Computed values

## Ti4AgCdC2 (P-6m2)
r2SCAN meta-GGA results
shear modulus: 69 GPa
Young's modulus: 175 GPa

## YZr$_4$N$_5$ (I4/m)
r2SCAN meta-GGA results
shear modulus: 158 GPa
Young's modulus: 390 GPa

## Rh2DySi2 (P4/nmm, no. 129)
r2SCAN meta-GGA results
shear modulus: 59 GPa
Young's modulus: 159 GPa

## NaBaSi (Cmcm)
r2SCAN+rVV10 results
shear modulus: 15 GPa
Young's modulus: 35 GPa

## GdCu$_4$Ga (Cmmm)
r2SCAN meta-GGA results
shear modulus: 54 GPa
Young's modulus: 140 GPa

## Li$_2$SiO$_3$ (Cmc2$_1$)
r2SCAN+rVV10 results
shear modulus: 55 GPa
Young's modulus: 137 GPa

## Zr4AuIn3 (P4/mmm)
r2SCAN meta-GGA results
shear modulus: 53 GPa
Young's modulus: 136 GPa

## MgTi$_4$N$_5$ (C2/m)
r2SCAN meta-GGA results
shear modulus: 197 GPa
Young's modulus: 475 GPa

## Sc$_2$GeSe (R-3m)
r2SCAN meta-GGA results
shear modulus: 50 GPa
Young's modulus: 125 GPa

## Bi2HgO4 (C2/m)
r2SCAN meta-GGA results
shear modulus: 17 GPa
Young's modulus: 43 GPa

## Ga2Ge2O7 (C2/c)
r2SCAN meta-GGA results
shear modulus: 55 GPa
Young's modulus: 141 GPa

## Pt$_4$Si (P4/nmm)
r2SCAN+rVV10 results
shear modulus: 76 GPa
Young's modulus: 208 GPa